Computed values

Calculations on Ti2Cu3Ga (P4/mmm, no. 123) with revTPSS yield an atomic volume of 13.6 Å^3/atom.
With optB88-vdW, we obtain for WPt5 (P-62m, no. 189) an average DOS within approximately ±0.2 eV of the Fermi level of 1.130 states/eV per atom.
With DFT-HSE06, we obtain for Li3Ga (Fm-3m) an average DOS within approximately ±0.2 eV of the Fermi level of 0.341 states/eV per atom and an average band velocity magnitude at E_F of 9.504 10⁵ m/s.
Calculations on SnSi3Ge4 (R3m, no. 160) with DFT-r2SCAN yield a formation energy of 0.07 eV/atom.
With OFR2, we obtain for TiRuNiAl (F-43m) an average DOS within approximately ±0.2 eV of the Fermi level of 0.733 states/eV per atom and an average band velocity magnitude at E_F of 3.287 10⁵ m/s.
Calculations on Ti2TaNbCu8 (C2/m, no. 12) with rVV10 yield a calculated band-gap energy of 0.00 eV.
With rMS-RPBEl, we obtain for Y3Cu (P4/mmm) a calculated band-gap energy of 0.00 eV.
Calculations on Pb3WO6 (C2/m, no. 12) with OFR2 yield a formation energy of -1.61 eV/atom.